Li2Sr3Sn5 in Cmcm was studied in r²SCAN, where its magnetization M equals 0.00 μ_B/atom.